Task: estimate the r2SCAN+rVV10 result for Be2Li3I7 (C2/m, no. 12).
Answer: ΔHf -0.96 eV per atom